{"formula": "zinc-blende ZnS", "sg": "F-43m", "case": "interstitial Mo", "xc": "DFT (r2SCAN)", "remark": "the spin is unsure; a lower state may be missing", "μ_Mo in the PAW sphere at defect charge state q = +1 [μB]": 0.80}